Computed values

| crystal | system | functional | remark | highest harmonic wavenumber of H [cm-1] | Bader charge of H [e] |
|---|---|---|---|---|---|
| H interstitial in 2:1:2 (In:Ga:Zn) amorphous In-Ga-Zn oxide | H attached to Zn at a distance of 1.57 Å, q = -1, no O closer to H than the one at 2.74 Å | r²SCAN | a learned potential made the glass; this method's wavenumbers just missed their lab check | 1680 | -0.38 |
| one H sitting in an O vacancy of amorphous In-Ga oxide having In:Ga = 1:5 | defect charge -1, H bridging two Ga at 1.71 and 1.74 Å, H to nearest O 2.27 Å | r²SCAN | a learned potential made the glass; this method's wavenumbers just missed their lab check | 1501 | -0.49 |
| interstitial H in amorphous InGaZnO4 | charge -1, with H bonded to Zn at 1.58 Å, Zn at 1.74 Å, and 2.48 Å from the nearest O | r²SCAN | a learned potential made the glass; this method's wavenumbers just missed their lab check | 1821 | -0.41 |
| hydrogen interstitial defect in a-Ga-Zn-O, Ga/Zn = 5/1 | q = -1, H–Ga = 1.55 Å, H–Zn = 2.23 Å, nearest O at 2.51 Å from H | r²SCAN | a learned potential made the glass; this method's wavenumbers just missed their lab check | 1980 | -0.42 |
| H interstitial in 1:3:2 (In:Ga:Zn) amorphous In-Ga-Zn oxide | q = -1, H–Zn = 1.76 Å, H–In = 1.83 Å, nearest O at 2.40 Å from H | r²SCAN | a learned potential made the glass; this method's wavenumbers just missed their lab check | 1612 | -0.45 |
| V_OH defect (one H inside an O vacancy) in a-In-Ga-Zn-O with In:Ga:Zn = 3:2:1 | q = -1, H–Ga = 1.62 Å, H–In = 2.19 Å, nearest O at 2.51 Å from H | r²SCAN | a learned potential made the glass; this method's wavenumbers just missed their lab check | 1636 | -0.46 |
| H interstitial in 2:1:1 (In:Ga:Zn) amorphous In-Ga-Zn oxide | q = -1, H–Ga = 1.60 Å, H–In = 2.14 Å, nearest O at 2.54 Å from H | r²SCAN | a learned potential made the glass; this method's wavenumbers just missed their lab check | 1733 | -0.45 |
| H interstitial in 1:3:6 (In:Ga:Zn) amorphous In-Ga-Zn oxide | defect charge -1, H bridging two Zn at 1.65 and 1.70 Å, H to nearest O 2.32 Å | r²SCAN | a learned potential made the glass; this method's wavenumbers just missed their lab check | 1446 | -0.40 |
| H interstitial in 1:1:4 (In:Ga:Zn) amorphous In-Ga-Zn oxide | defect charge -1, H bridging two Zn at 1.63 and 1.98 Å, H to nearest O 2.72 Å | r²SCAN | a learned potential made the glass; this method's wavenumbers just missed their lab check | 1491 | -0.45 |
| H interstitial in 5:1:3 (In:Ga:Zn) amorphous In-Ga-Zn oxide | defect charge state -1, H forming bonds of 1.71 Å with Zn and of 2.27 and 2.38 Å with In, minimum H–O separation 2.60 Å | r²SCAN | a learned potential made the glass; this method's wavenumbers just missed their lab check | 1288 | -0.49 |
| one H sitting in an O vacancy of amorphous In-Ga oxide having In:Ga = 3:1 | defect charge state +1, H forming bonds of 1.69 Å with Ga and of 2.30 and 2.32 Å with In, minimum H–O separation 2.66 Å | r²SCAN | a learned potential made the glass; this method's wavenumbers just missed their lab check | 1472 | -0.52 |
| a-Ga2O3:H_i | H attached to Ga at a distance of 1.52 Å, q = -1, no O closer to H than the one at 2.39 Å | r²SCAN | a learned potential made the glass; this method's wavenumbers just missed their lab check | 2091 | -0.34 |
| H interstitial in 4:2:3 (In:Ga:Zn) amorphous In-Ga-Zn oxide | q = -1, H–Zn = 1.57 Å, H–In = 2.14 Å, nearest O at 2.51 Å from H | r²SCAN | a learned potential made the glass; this method's wavenumbers just missed their lab check | 1741 | -0.43 |
| one H trapped in an O vacancy in amorphous In2O3 | charge q = +1, H threefold coordinated to In at 2.04, 2.08 and 2.44 Å, with its closest O 2.65 Å away | r²SCAN | a learned potential made the glass; this method's wavenumbers just missed their lab check | 1008 | -0.51 |
| an O vacancy holding one H in amorphous In-Ga-Zn oxide (In:Ga:Zn = 1:1:2) | charge +1, with H bonded to Zn at 1.68 Å, Zn at 1.77 Å, In at 2.25 Å, and 2.73 Å from the nearest O | r²SCAN | a learned potential made the glass; this method's wavenumbers just missed their lab check | 1362 | -0.45 |
| H interstitial in 4:1:1 (In:Ga:Zn) amorphous In-Ga-Zn oxide | q = -1, H–Ga = 1.64 Å, H–In = 1.98 Å, nearest O at 2.52 Å from H | r²SCAN | a learned potential made the glass; this method's wavenumbers just missed their lab check | 1720 | -0.48 |
| hydrogen interstitial defect in a-In-Ga-O, In/Ga = 1/1 | q = -1, H–Ga = 1.62 Å, H–In = 2.04 Å, nearest O at 2.41 Å from H | r²SCAN | a learned potential made the glass; this method's wavenumbers just missed their lab check | 1773 | -0.47 |
| hydrogen interstitial defect in a-In-Ga-O, In/Ga = 1/2 | defect charge -1, H bridging two Ga at 1.53 and 1.89 Å, H to nearest O 2.31 Å | r²SCAN | a learned potential made the glass; this method's wavenumbers just missed their lab check | 2130 | -0.42 |
| an O vacancy holding one H in amorphous Ga-Zn oxide (Ga:Zn = 1:1) | charge +1, with H bonded to Ga at 1.61 Å, Zn at 1.67 Å, and 2.42 Å from the nearest O | r²SCAN | a learned potential made the glass; this method's wavenumbers just missed their lab check | 1881 | -0.44 |
| an O vacancy holding one H in amorphous Ga-Zn oxide (Ga:Zn = 2:1) | charge -1, with H bonded to Ga at 1.54 Å, and 2.58 Å from the nearest O | r²SCAN | a learned potential made the glass; this method's wavenumbers just missed their lab check | 1956 | -0.35 |
| one H sitting in an O vacancy of amorphous In-Zn oxide having In:Zn = 2:1 | charge q = -1, H threefold coordinated to In at 1.97, 2.07 and 2.24 Å, with its closest O 2.53 Å away | r²SCAN | a learned potential made the glass; this method's wavenumbers just missed their lab check | 1184 | -0.52 |
| hydrogen interstitial defect in a-In-Zn-O, In/Zn = 1/5 | defect charge -1, H bridging two Zn at 1.61 and 1.66 Å, H to nearest O 2.27 Å | r²SCAN | a learned potential made the glass; this method's wavenumbers just missed their lab check | 1857 | -0.44 |
| one H sitting in an O vacancy of amorphous In-Zn oxide having In:Zn = 1:1 | charge q = +1, H threefold coordinated to In at 1.87, 2.08 and 2.43 Å, with its closest O 2.54 Å away | r²SCAN | a learned potential made the glass; this method's wavenumbers just missed their lab check | 1423 | -0.49 |
| V_OH defect (one H inside an O vacancy) in a-In-Ga-Zn-O with In:Ga:Zn = 3:1:2 | defect charge +1, H bridging two In at 1.85 and 1.99 Å, H to nearest O 2.75 Å | r²SCAN | a learned potential made the glass; this method's wavenumbers just missed their lab check | 1508 | -0.47 |